Calculated properties

Sn₄Ni₆Pd [P3m1] by r2SCAN → D_calc 9.382 g cm⁻³, nearest-neighbor distance averaged over all atoms 2.512 Å, cell parameter a 4.269 Å, unit cell dimension c 10.47 Å, mean first-shell distance at the Sn site 2.679 Å
Cd₂PbSiBi₄ [I-42m] by r2SCAN → D_calc 7.336 g cm⁻³, nearest-neighbor distance averaged over all atoms 2.793 Å, cell parameter a 6.648 Å, unit cell dimension c 13.28 Å, avg. NN distance at the Bi site (4 neighbors) 2.883 Å